{"compound": "gaseous Sc(N(CH3)2)3", "method": "ωB97X-D3(BJ)", "dipole moment μ [D]": 0.02}